DFT results

| crystal | symmetry | case | method | remark | result |
|---|---|---|---|---|---|
| monoclinic HfO2 | P21/c | Te on O's site, charge 0, on the O site with 3 Hf at 2.04 to 2.14 Å | r²SCAN | - | 2-atom average of the Hf net atomic charge (Bader) at 2.6 Å from the defect center 2.45 e; atoms-in-molecules (AIM) charge of one oxygen atom 2.7 Å from the defect's center -1.31 e; atoms-in-molecules (AIM) charge of one hafnium atom 2.8 Å from the defect's center 2.54 e; atoms-in-molecules (AIM) charge of one oxygen atom 2.8 Å from the defect's center -1.31 e; 3-atom average of the O net atomic charge (Bader) at 2.9 Å from the defect center -1.36 e; atoms-in-molecules (AIM) charge of one hafnium atom 2.9 Å from the defect's center 2.60 e |
| HCl on Pt(111) bearing a (2×2) quarter layer of O at fcc sites | - | coverage 0.94 per nm², intact | r2SCAN+rVV10 | not checked against measurements; at best metastable, as a reacted form is lower in r2SCAN+rVV10 | adsorption energy, defined as E(adsorbate/surface) − E(surface) − E(free adsorbate) -0.46 eV |
| the gas-phase reaction CoBr2 + H2 → CoHBr + HBr | - | - | ωB97M-V//PBE0-D3(BJ) in PySCF | not checked against measurements; the saddle lies below the separated products; oxidative addition wasn't searched | enthalpy of activation, ΔH‡, at T = 298 K for a single step, with separated reactants as the zero of enthalpy 138.2 kJ mol⁻¹ |
| one Hf-for-Si substitution 6.1 Å deep in CoSi2(111) with Si termination | - | - | BEEF-vdW on rescaled rev-vdW-DF2 geometries | the same calculation in rev-vdW-DF2 missed its lab check on pure metals; the thin clean slab is slightly more stable with its upper planes slid | E_f(Hf_Si) with respect to solid Hf and Si 0.45 eV |
| fcc Cu(111) with one adsorbed S atom per cell | - | 89 Å² surface cell | PBEsol + Boltzmann transport | the same calculation in r2SCAN missed its lab check | diffuse scattering fraction 1 - p (0 for specular scattering) 0.447; surface-scattering contribution to the resistivity–thickness product per surface, thick-film limit 5.17 μΩ cm nm; σ_diff per defect 21.8 Å²; increase in ρt over the clean surface, normalized to 1 defect per nm² 2.52 μΩ cm nm |
| Mo (molybdenum) | Im-3m | H interstitial, most stable site, H next to 4 Mo | r²SCAN | - | H Bader charge -0.53 e; Bader atomic volume of hydrogen 3.4 Å3 |
| α-cristobalite SiO2(101) with 4.9 single silanols per nm² | - | reaction O-VOCl2* + H2O → O-VOCl(OH)* + HCl (co-reactant's ligand exchange; following O-H* + VOCl3 → O-VOCl2* + HCl; the grafted V is bonded to one O of the surface), 1.63 nm² cell | r2SCAN+rVV10 | this method missed its lab check on barriers | Ea from the adsorbed state 0.68 eV; relative energy of the transition state (zero = separated reactants) -0.03 eV; activation energy of the reverse reaction starting from the adsorbed products 0.27 eV; overall activation energy, largest rise from any state to a later one, with desorption included 0.91 eV |
| P21/c monoclinic phase of ZrO2 with Ca dopants on 3.12% of cation sites and Ta co-dopants on 6.25% | - | stress-free, one quasi-random Zr29Ta2CaO64 cell | LDA | - | mean static relative permittivity at constant strain 19.8; lowest principal static dielectric constant at constant strain 16.0; intermediate principal low-frequency dielectric constant at constant strain, ionic plus electronic 20.8; highest principal component of the static clamped-strain permittivity 22.7 |
| CHC overlayer on the Al-terminated (110) face of γ-TiAl | - | 1.37 nm² cell | rev-vdW-DF2 | not checked against measurements; the surface itself rearranges; at best metastable in rev-vdW-DF2 | E_f per adsorbate at 11.7 nm⁻² (average, referenced to CH4(g) and H2(g)) 3.12 eV |
| isolated Rb⁰–Rh⁰ atom pair | - | lowest electronic state found, spin-unrestricted | scalar-relativistic r2SCAN | - | number of spin-up minus spin-down electrons with the atoms 0.9 Å apart 0.00; number of spin-up minus spin-down electrons with the atoms 1 Å apart 0.00; number of spin-up minus spin-down electrons with the atoms 1.1 Å apart 0.00; number of spin-up minus spin-down electrons with the atoms 1.2 Å apart 0.00; number of spin-up minus spin-down electrons with the atoms 1.3 Å apart 0.00; number of spin-up minus spin-down electrons with the atoms 1.4 Å apart 0.00 |
| Ta | Im-3m | free-standing 0.47 nm thick (110) film, 2 atomic layers, 300 K, current along [1-1-1] | RPBE on rescaled r2SCAN geometries | not checked against measurements | conductance per unit width in the ballistic limit (Fermi energy shifted by -0.2 eV) 10.1 G₀/nm; conductance per unit width in the ballistic limit (Fermi energy shifted by -0.1 eV) 10.5 G₀/nm; conductance per unit width in the ballistic limit (Fermi energy shifted by +0.1 eV) 9.89 G₀/nm; conductance per unit width in the ballistic limit (Fermi energy shifted by +0.2 eV) 9.35 G₀/nm |
| decomposition of adsorbed SiClI2 to adsorbed SiClI and adsorbed I on the silicon-terminated (10-11) face of hexagonal MoSi2 | - | - | RPBE//rev-vdW-DF2 | the surface itself rearranges | ETS − EIS, with the adsorbed reactant as initial state 0.07 eV |
| beta-Si3N4 | P63/m | Sb on N's site, charge +1, spin 1/2, on the N site with 3 Si at a mean 1.74 Å, about Cs symmetry, nucleus: N with 3 Si at 1.68 to 1.73 Å, 3.57 Å from the atom with the most spin | HSE06 | this charge is never the stable one | site-projected net spin of p character (PAW sphere) 0.011 electrons |
| zinc blende GaN co-doped with 16.7% Be and 16.7% Sn on the cation sites | - | stress-free, one quasi-random Ga32Be8Sn8N48 cell | PBEsol | not checked against measurements | lattice constant a 4.487 Å |
| underdense amorphous InGaZnO4 of density 5.24 g/cm³ | - | O atom (bonded to 2 In, 1 Ga and 1 Zn; 3.39 Å from the defect) at interstitial H (charge +1; as a hydroxyl; nearest metals Zn at 2.4 Å, In at 2.6 Å, In at 2.9 Å, In at 3.1 Å and Ga at 3.2 Å) | r²SCAN | not checked against measurements; a learned potential made the glass; without the cell's charged background, about 0.2 eV higher per unit of positive charge; with the core hole its sign may differ | initial-state chemical shift of the O 1s binding energy from its mean in the defect-free film 0.88 eV; ΔEB(O 1s, initial state) with respect to the same site in the defect-free cell 0.36 eV |
| single Si vacancy on HfSi2(001) (C49 structure, Hf/Si termination) | - | ideal cut | RPBE | the same calculation in r2SCAN missed its lab check on pure metals' adatoms; this ideal face wouldn't be stable in equilibrium | activation energy for migration along [100] 0.93 eV; activation energy for diffusion along [100] (formation + migration), stoichiometric crystal at 300 °C 1.84 eV; diffusion barrier along [100] measured from the lowest-energy metastable state on the pathway 0.58 eV; migration barrier perpendicular to [100] 2.00 eV; diffusion activation energy Q = E_f + Em across [100], stoichiometric crystal at 300 °C 2.91 eV |
| interstitial O near the interface of amorphous HfO2 on amorphous InGaZn4O7 | - | 7.1 Å into the amorphous InGaZn4O7 from interface 1, bonded to 1 In + 1 O + 1 Zn at charge 0, bonded to 1 Ga + 1 In + 1 Zn at charge -2 | HISS | one site in one model; the defect moves or rebonds away from this site; not converged with the cell's size; the same calculation in HSE06 missed its lab check | spacing of the (q/q−1) and (q+1/q) charge transition levels, U_eff = ε(q/q−1) − ε(q+1/q), at q = -1 -0.80 eV |
| isolated Nb⁰–Os⁰ atom pair | - | lowest electronic state found, relative to the separate atoms | scalar-relativistic LDA | not checked against measurements; lacks spin-orbit coupling, which matters here | V(r = 1.8 Å) -6.824 eV; V(r = 2 Å) -8.096 eV |
| B1 magnesium monoxide | - | O-site F next to Mg-site B, in its lowest form at each charge | HSE06 | not checked against measurements | relaxation volume in charge state +2 with the Fermi level at the valence band maximum 5.5 Å3; V_rel (q = +2, EF = CBM) 26.2 Å3; biaxial strain coefficient of the defect formation energy ((001) plane, tensile positive), lowest value over all orientations, charge state +2, Fermi energy at the valence-band edge -104 meV/%; maximum dE_f/dε over defect orientations for biaxial tensile strain in the (001) plane, q = +2, EF at the VBM -65 meV/%; rate of change of the formation energy with uniaxial-stress tensile strain along [110], q = +2, Fermi energy at the valence band edge, lowest value over orientations -71 meV/%; maximum strain derivative of the defect formation energy over orientations, uniaxial tension along [110], charge state +2, Fermi level at the VBM -9 meV/% |
| asymmetric 40.5° grain boundary (5 -14 3)/(-5 -13 6) (Σ23) in CsCl-type NiAl | - | - | r²SCAN | - | largest void radius, taken to atomic centers with no atomic radius subtracted 2.06 Å |
| wurtzite AlN | P63mc | interstitial C, net spin 2 μB at charge 0 and 1 μB at charge -1, in a metastable form at charge 0 | HSE06 | the spin is unsure | configuration coordinate displacement ΔQ for the 0/-1 transition 1.87 amu^½ Å; largest atomic displacement between the 0 and -1 charge states 0.27 Å |
| 4H-SiC | P63mc | Ca on Si's site, on the quasi-cubic site of Si, net spin 2 μB at charge 0 and 1 μB at charge -1 | HSE06 | the spin is unsure; such values missed their lab check | E(q = 0, Req of q = -1) − E(q = 0, Req of q = 0) 0.36 eV; HR factor, q = 0, starting at the q = -1 geometry 6.5; effective phonon frequency ħΩ for charge state 0 in the 0/-1 configuration coordinate diagram 47 meV; E(q = -1, Req of q = 0) − E(q = -1, Req of q = -1) 0.39 eV; HR factor, q = -1, starting at the q = 0 geometry 6.8; effective phonon frequency ħΩ for charge state -1 in the 0/-1 configuration coordinate diagram 49 meV |
| isolated Co⁰–Ag⁰ atom pair | - | lowest electronic state found, relative to the separate atoms | scalar-relativistic LDA | not checked against measurements | V(r = 0.7 Å) 571.0 eV; V(r = 0.8 Å) 333.8 eV; V(r = 0.9 Å) 204.4 eV; V(r = 1 Å) 128.3 eV; V(r = 1.1 Å) 81.08 eV; V(r = 1.2 Å) 50.96 eV |
| gas-phase ion-pair formation e⁻ + FeCpMe(CO) → FeCp(CO)⁺ + CH3⁻ + e⁻ | - | - | ωB97M-V//ωB97X-D3(BJ) | not checked against measurements; a ground state's spin is unsure | 0 K thermochemical threshold energy 8.77 eV |
| COS adsorbed on the clean NiSi(010) surface, indexed in the Pnma setting with b shortest | - | coverage 0.89 per nm², intact | r2SCAN+rVV10 | the thin slab distorts; the surface is metastable, as it has a lower form | length of the shortest adsorbate-to-surface S-Ni bond 2.40 Å; length of the shortest adsorbate-to-surface S-Si bond 2.33 Å; length of the shortest adsorbate-to-surface C-Si bond 1.90 Å; length of the shortest adsorbate-to-surface O-Si bond 1.79 Å; largest change in d(S–C) from the free to the adsorbed molecule 0.192 Å; largest change in d(C–O) from the free to the adsorbed molecule 0.156 Å |
| gas-phase electron-impact dissociative ionization AlH2(OH2) + e⁻ → H⁺ + AlH(OH2) + 2e⁻ | - | - | CCSD(T)//ωB97X-D3(BJ) | not checked against measurements; a structure keeps a stray imaginary mode | 0 K thermochemical threshold energy 15.89 eV |
| atomic O/IrO2(110), clean surface | - | coverage 0.83 per nm² | RPBE | the same calculation in r2SCAN+rVV10 missed its lab check; the thin slab distorts | adsorption energy, defined as E(adsorbate/surface) − E(surface) − E(free adsorbate) -3.82 eV; adsorption energy E_ads, with ½ E(O2) as the adsorbate reference -0.92 eV |
| Ga2O3 in the amorphous phase | - | O atom (bonded to 3 Ga at 1.81 to 1.93 Å), defect-free, quenched sample 4 | LAK on r2SCAN geometries | such values missed their lab check; a learned potential made the glass | ¹⁷O quadrupole coupling constant (C_Q) 5.96 MHz |
| rutile TiO2 with 1 Ti replaced by Al and 1 interstitial hydrogen in a supercell of 8 formula units | - | lowest arrangement found, (001) film at -2% biaxial strain, space group P1, the ideal rutile cell's axes a ≤ b, single domain at 0 K and fixed strain | LDA | the same calculation in r2SCAN+rVV10 missed its lab check; r2SCAN+rVV10 missed a lab check of how strain shifts anatase's soft mode; undoped rutile TiO2 comes out much too soft | through-thickness polarization induced by a 1 MV/cm field (polarity with the stronger response) 8.71 μC/cm²; energy-storage density W at 1 MV/cm normal to the film in the softer sense 4.30 J/cm³ |
| hcp elemental ruthenium | P63/mmc | lattice vacancy | PBEsol | this method missed its lab check | lowest principal elastic dipole moment (positive sign: defect expands the lattice) -9.3 eV; second-largest principal component of the elastic dipole tensor (positive if the defect expands the lattice) -8.9 eV; largest principal value of the elastic dipole tensor (positive for lattice expansion) -8.9 eV |
| Ni | Fm-3m | He migration by the interstitial mechanism, ferromagnetic | RPBE | not checked against measurements | 3D migration energy barrier Em without zero-point correction 0.12 eV; ZPE-corrected migration barrier for 3D diffusion 0.10 eV |
| freestanding (001)-oriented HfO2 thin film 6 cation layers thick, cut from the ferroelectric orthorhombic Pca2_1 phase | - | polar axis c, 1×2 cell, with 2 × (OH⁻ added on the positive face and H⁺ added on the negative face), doped with 1 Zr for Hf per 52 Å² cell, dopants in the outermost cation layer at the polarization's negative face | PBEsol on r2SCAN+rVV10 geometries | not checked against measurements; sensitive to the arrangement of H | change in vacuum-level discontinuity on dopant incorporation (surface with positive polarization charge minus surface with negative polarization charge) 0.02 eV |